{"formula": "K₂SnP₂", "sg": "Ibam", "xc": "r2SCAN+rVV10", "magnetic moment [μB/atom]": 0.0}